First-principles data

ordered TiTa₀.₅Nb₀.₅Ru₂ (R3̄m), tungsten substituting for niobium, sublattice concentration 1/4 | PBEsol | mean density of states in a window of roughly ±0.4 eV centred on EF: 1.107 states/eV per atom
In12P6As3BiSb2 (P1) | PET-OMat-S (machine-learned potential) | bulk elastic modulus: 46 GPa
fcc lanthanum trihydride(110) slab, d_slab = 11.8 Å | LDA | calculated band gap: 0.67 eV; vs lab value: bulk LaH3 (Fm-3m): optical gap = 1.87 eV
Ga4PAs3 (Cm), (010) surface, 4.0 Å film | HSE06@PBE | EA: 3.46 eV
ordered Mg₀.₅Zn₀.₅O (C2/m), neutral vacancy on the oxygen sublattice (next to 4 Mg and 2 Zn), vs. pure elements, 24 atoms/cell | r2SCAN | defect formation enthalpy ΔHf: 6.10 eV
ordered Sn₀.₂Si₀.₈C (R3m), neutral hydrogen interstitial, cell size N_atoms = 40 | PBEsol | calculated widest band gap in the vicinity of the Fermi level: 0.698 eV | calculated highest occupied to lowest unoccupied eigenvalue gap: 0.000 eV
Cs₂MnHF₅ (I4mm) | HSE06 | calculated band gap: 4.83 eV
Ir₂PdNiSiGe₃ (Pm) | PBEsol | formation enthalpy: -0.48 eV per atom